Simulation summary

CrVF5 (C2/c, No. 15) by r²SCAN+U -> spin polarisation of a current along its best direction 0.0 %, largest altermagnetic splitting 0.00 eV, mean altermagnetic splitting 0.000 eV, lead of the best altermagnetic order over the best other -6.2 meV per magnetic atom